Calculated properties

compound  symmetry  method  theoretical band gap Eg [eV]
ordered Ge1.5Si1.5N4  Imm2  PBE  2.3